First-principles data

C₁₇H₁₃F₅N₂O₂ (P1̄) / r²SCAN+rVV10 / computed minimum direct band gap: 3.47 eV
C₁₂H₁₀Cl₂N₂O₆ (P1̄) / HSE06 / computed minimum direct band gap: 3.90 eV / computed electronic band gap Eg with SOC included: 3.90 eV
NaBa₂Cu₃O₆ (Fmmm) / HSE06 / computed minimum direct band gap: 2.04 eV
LiYAs2O7 (C2) / HSE06 / computed minimum direct band gap: 5.92 eV / computed electronic band gap Eg with SOC included: 5.82 eV
Tl₃Bi₃PaSe₈ (R3̄m) / HSE06 / computed minimum direct band gap: 1.05 eV
ordered Rb₀.₅Li₀.₅CeS₂ (Cmcm) / HSE06 / computed minimum direct band gap: 2.63 eV
C₁₂H₁₄CuN₄O₄ (P2₁) / HSE06 / computed minimum direct band gap: 4.00 eV
C₆H₄CuN₆O₄ (C2/m) / HSE06 / computed minimum direct band gap: 3.72 eV
GaAlAsP (R3m) / HSE06 / computed minimum direct band gap: 2.10 eV / computed electronic band gap Eg with SOC included: 2.02 eV
KP2TeO8 (P-3) / r2SCAN / computed minimum direct band gap: 1.92 eV / computed electronic band gap Eg with SOC included: 0.38 eV
BaAg₂NiF₆ (P2₁/c) / HSE06 / computed minimum direct band gap: 4.02 eV
K₂Nd(NO₃)₅·2H₂O (Fdd2) / HSE06 (remark: 4f levels left out) / computed minimum direct band gap: 5.60 eV
MgGaCrO₄ (P4₁22) / HSE06 / computed minimum direct band gap: 4.83 eV
Tl₂MgNpSe₄ (P2/m) / HSE06 / computed minimum direct band gap: 1.62 eV
Rb2LiCdBr5 (Cmc21) / HSE06 / computed minimum direct band gap: 4.13 eV / computed electronic band gap Eg with SOC included: 4.05 eV
K₅AgO₂Cl₂ (Cmmm) / r²SCAN+rVV10 / computed minimum direct band gap: 2.45 eV
gamma-Ge3N4 (Fd-3m) / GW (G₀W₀@r²SCAN) / computed minimum direct band gap: 3.66 eV / QP weight at the VBM: 0.79 / quasiparticle renormalization factor Z at the CBM: 0.83 / computed electronic band gap Eg with SOC included: 3.57 eV / computed smallest direct gap including spin–orbit coupling (SOC): 3.63 eV
Ba3GeN (C2/m) / r²SCAN+rVV10 / computed minimum direct band gap: 0.46 eV
Ge₃(PO₄)F₃ (R3) / r2SCAN / computed minimum direct band gap: 4.95 eV
RhPS (Pca21) / HSE06 / computed minimum direct band gap: 2.52 eV / computed electronic band gap Eg with SOC included: 2.16 eV
C₁₇H₁₂N₂O (P1̄) / HSE06 / computed minimum direct band gap: 2.80 eV / computed electronic band gap Eg with SOC included: 2.78 eV
Fe₂P₂O₇ (P2₁/c) / HSE06 / computed minimum direct band gap: 4.15 eV
anorpiment (As₂S₃) / HSE06 / computed minimum direct band gap: 2.90 eV / computed electronic band gap Eg with SOC included: 2.64 eV; vs experimental value: As2S3 (amorphous): optical gap = 2.27 eV; As2S3 (phase not stated): smallest direct gap = 2.9 eV (single crystal, 10 K, strong direct-transition edge, optical absorption)
Rb₃Er(PO₄)₂ (P3̄m1) / HSE06 (remark: 4f levels left out) / computed minimum direct band gap: 6.72 eV